## orthorhombic calcium tellurate (CaTeO<sub>4</sub>) (Cmcm)
GGA-PBEsol results
bulk modulus B: 49 GPa

## hexagonal ScCo<sub>4</sub>Si (scandium cobalt silicide) (P-6m2), biaxial ε<sub>∥</sub> = -1.2%, (0001) plane
GGA-PBE results
a: 4.829 Å
lattice parameter c: 3.819 Å
crystallographic density D<sub>x</sub>: 6.647 g/cm³
average nearest-neighbor distance: 2.435 Å
shortest Co–neighbor distance in the first coordination shell: 2.364 Å
first-shell Co bond distance (max.): 2.416 Å

## zincblende Si<sub>0.5</sub>Sn<sub>0.5</sub>, uniaxial strain ∥ [111]: +2%
GGA-PBE results
a: 6.096 Å
crystallographic density D<sub>x</sub>: 4.306 g/cm³
average nearest-neighbor distance: 2.633 Å
shortest Si–neighbor distance in the first coordination shell: 2.633 Å
first-shell Si bond distance (max.): 2.659 Å
average transverse strain: -0.325 %

## cubic Hf<sub>3</sub>NbO<sub>8</sub> (hafnium niobium oxide) (Pm-3m), external pressure of 4.5 GPa
r²SCAN results
a: 4.995 Å
crystallographic density D<sub>x</sub>: 10.08 g/cm³
average nearest-neighbor distance: 2.161 Å